DFT results

According to r2SCAN, CaMgAuIn(110) in #36 (slab thickness = 8.2 Å) has a mean distance to the closest neighbouring atom of 2.778 angstrom, a film thickness (nucleus to nucleus) of 7.105 angstrom and a smallest interatomic separation of 2.676 angstrom.

According to r2SCAN, Rb2NaMnF6(100) in #139 (slab thickness = 11.7 Å) has a net magnetization of 0.4 Bohr magnetons per atom.

According to r2SCAN+rVV10, SrPS4(001) in #2 (slab thickness = 14.9 Å) has an IP of 6.2 eV.

According to LDA, Ca6CuPdGa6Sn4 in #189 has a density of states N(E) averaged over approximately E_F ± 0.4 eV of 0.344 states/eV per atom.

According to r2SCAN, V3Mo5N8 in P2/m has a density of states N(E) averaged over approximately E_F ± 0.4 eV of 0.363 states/eV per atom.

According to r2SCAN+rVV10, Co3NiSe2S6 in #12 has an enthalpy of formation of -0.4 eV/atom.

According to r2SCAN+SOC, a Cd-on-Bi substitution (Cd_Bi) in Rh3GeBi2 in #8 (1 out of 12) has a density of states N(E) averaged over approximately E_F ± 0.4 eV of 0.499 states/eV per atom.

At the r2SCAN level, Ti substituting for Zr in Zr2Fe2In in P4/mbm (1 in 12) (remark: doubtful) shows a unit cell dimension a of 7.231 angstrom, a c lattice constant of 3.424 angstrom, a ⟨d⟩ from the doped site to its 6 NNs of 2.665 angstrom and a change in cell volume per atom of -1.057 %.

At the LDA level, a Si-on-In substitution (Si_In) in La4InGa2 in #166 (1 out of 4) (remark: doubtful: it includes the strain energy of another functional's geometry) shows a substitution energy E_sub of 0.2 eV.

According to TM, Ni2ZrGe2 in P4/nmm has a density of states N(E) averaged over approximately E_F ± 0.2 eV of 0.507 states/eV per atom.

At the HSE06+D3 level, Nb3VO10 in #6 shows a mass per unit volume of 4.609 g/cc, a mean distance to the closest neighbouring atom of 1.782 angstrom, a unit cell dimension a of 6.552 angstrom, a b lattice parameter of 3.724 angstrom, a c lattice constant of 7.230 angstrom and a β angle of the conventional unit cell of 90.86 °.

At the WC level, a neutral Li interstitial in Ba3Mn2WO9 in P-3m1 (30-atom cell) (remark: doubtful: the moment doesn't fit the electron count, so bands are partly filled on this k-mesh) shows a net spin magnetization integrated over the cell of 16.52 μ_B and a maximum local spin moment of 3.737 μ_B.